First-principles data

We ran DFT (r2SCAN) on the (001) surface plane of Y3GeO7 (C2221) (remark: perhaps lowered by a distortion) and found that its surface energy γ is 1.08 J/m^2. We ran r²SCAN+rVV10 on the (100) surface of HgTe (P42/mnm) and found that its surface energy γ is 0.07 J/m^2.